Computed values

Formula  Symmetry  Case  Functional  Remark  Result  experiment
trigonal Ni5Cu7  P3m1  Pd at the Cu position (Pd_{Cu}) (site 1 of 7), 14.3% Pd doping  PBEsol  doubtful  spin polarization ratio near the Fermi energy -42.71 %; M_tot per cell 2.591 Bohr magnetons  -
cubic Ir7Pt  Fm-3m  neutral Ir vacancy defect (Vac_{Ir}) (next to 12 Ir), 32-atom host supercell, Ir-rich regime  r2SCAN  -  defect formation energy 1.89 eV  -
beta-Ga2O3  -  Cu at the Ga position (Cu_{Ga}) (4-fold site), on 1 of 12 sublattice sites  DD-r2SCANH  -  theoretical largest energy gap near the Fermi level 3.157 eV; theoretical HOMO-LUMO gap 3.157 eV; M_tot per cell 2 Bohr magnetons; largest atomic spin magnetic moment 1.138 Bohr magnetons  undoped Ga2O3 (C2/m): band gap 4.8 eV
hexagonal Hf3CoNi2Al3  P-62m  -  PBEsol  -  mean atomic volume 15.2 A^3/atom  -
hexagonal Ti3Nb3GeSi2  P-62m  (10-10) surface plane, d_slab = 17.7 Å  MACE-MPA-0 (machine-learned potential)  -  surface energy per unit area 2.39 J/m^2  -
IrCo8  I4/mmm  (001) surface, 7.0 Å film  PBEsol  -  DOS near E_F (about ±0.2 eV) 1.324 states/eV per atom; spin polarization ratio near the Fermi energy -50.68 %; largest atomic spin magnetic moment 1.841 Bohr magnetons  -
rhombohedral Ni3Se2  R32  (10-10) surface plane, d_slab = 6.9 Å  MACE-MPA-0 (machine-learned potential)  -  surface energy per unit area 0.81 J/m^2  -
rhombohedral MgCd2Sn2Se5  R3m  -  PBEsol  -  lattice parameter a 4.050 Å; c lattice constant 49.70 Å; ρ_calc 6.218 g/cm^3; ⟨d_NN⟩ 2.843 Å; minimum interatomic distance 2.772 Å  -
Ca2Pd3  -  (110) slab, ca. 9 Å thick  optB88-vdW  -  DOS near E_F (about ±0.2 eV) 0.438 states/eV per atom  -
cubic CaYPt2  Fm-3m  (1 1 0) surface plane, d_slab = 4.9 Å  optB88-vdW  doubtful: it includes the strain energy of another functional's geometry  surface energy per unit area 1.14 J/m^2  -
cubic ordered K0.75Na0.25NbO3  Im-3m  -  r2SCAN  -  mean atomic volume 12.6 A^3/atom  -
monoclinic Ag4Al3  Cm  (0 1 0) surface plane, d_slab = 4.4 Å  PBEsol  -  surface energy per unit area 1.16 J/m^2  -
rock-salt BaO  -  -  SevenNet-l3i5+D3(BJ) (machine-learned potential)  -  mean atomic volume 21.6 A^3/atom  -
cubic BaSnO3  -  Hf at the Sn position (Hf_{Sn}), on 1 of 8 sublattice sites  vdW-DF-cx  doubtful: it includes the strain energy of another functional's geometry  substitutional energy -6.21 eV  -
open-framework Si (Si24)  -  Mo on a lattice site (Mo_{Si}) (site 3 of 3), on 1 of 36 sublattice sites  HSE06  -  theoretical largest energy gap near the Fermi level 0.797 eV; theoretical HOMO-LUMO gap 0.797 eV; M_tot per cell 2 Bohr magnetons; largest atomic spin magnetic moment 1.739 Bohr magnetons  undoped Si (Si24, Cmcm): band gap 1.35 eV (quasi-direct)
orthorhombic Cd6SSe5  Cmmm  (1 0 0) surface plane, d_slab = 8.4 Å  r2SCAN  -  DOS near E_F (about ±0.2 eV) 0.113 states/eV per atom  -
rhombohedral La2Ru3Ni  R-3m  -  LAK  doubtful: it includes the strain energy of another functional's geometry  formation energy per atom -0.19 eV atom⁻¹  -
monoclinic ordered Mg0.5Cd0.25Hg0.25Se0.25Te0.75  Pm  -  PET-MAD-S 1.6 (machine-learned potential)  -  mean atomic volume 32.8 A^3/atom  -
monoclinic CoCu2Al4  C2/m  (1 1 0) surface plane, d_slab = 7.9 Å  BEEF-vdW  doubtful: it includes the strain energy of another functional's geometry  surface energy per unit area 1.23 J/m^2  -
monoclinic Fe8Al2Si  C2/m  (0 0 1) surface plane, d_slab = 15.8 Å  N12  doubtful: it includes the strain energy of another functional's geometry  surface energy per unit area 2.98 J/m^2  -
rhombohedral CsClF2  R-3m  neutral F vacancy defect (Vac_{F}), calculated in a cell of 32 atoms  r2SCAN+D4  -  M_tot per cell 1 Bohr magnetons; largest atomic spin magnetic moment 0.467 Bohr magnetons  -
hexagonal Au13In3  P-6m2  Cd at the In position (Cd_{In}) (site 1 of 2), on 1 of 6 sublattice sites  LDA  -  DOS near E_F (about ±0.4 eV) 0.283 states/eV per atom  -
monoclinic ordered MgSnP0.5As1.5  C2  S at the P position (S_{P}), on 1 of 4 sublattice sites  PBEsol  -  substitutional energy -0.41 eV  -
Hf6RhSn2  P-62m  neutral Sn vacancy, 27-atom cell  r2SCAN  -  average outward breathing displacement of the defect's nearest neighbours -0.135 Å; largest atomic shift in the host crystal 0.252 Å  -